First-principles data

We ran DFT-PBEsol on SrZnIn in C2/m and found that its ⟨dNN⟩ (Sr site, 16-fold coordination) is 3.584 angstrom.